Computed values

According to r2SCAN, monoclinic RbNb2PS10 in Pc, monoclinic has a max. phonon frequency of 641 cm⁻¹, a frequency of the highest longitudinal optical (LO) mode at the Γ point of 640 cm⁻¹, an average phonon frequency of 253 cm⁻¹, a TD derived from the average phonon frequency of 486 K, a largest gap in the vibrational density of states (VDOS) of 97 cm⁻¹ and an energy of zero-point lattice vibrations of 47.1 meV/atom.